According to SevenNet-l3i5 (machine-learned potential), MgHg2Zn2O5 (R3m) has a lowest optical phonon at the zone centre (negative if imaginary) of 19.21 cm⁻¹.